Simulation summary

- Ba2CuMgCr2F14 (C2/c): r2SCAN+U average Bader charge of Ba 1.76 e, average Bader charge of Cu 1.45 e, average Bader charge of Mg 1.82 e, average Bader charge of Cr 2.05 e, average Bader charge of F -0.78 e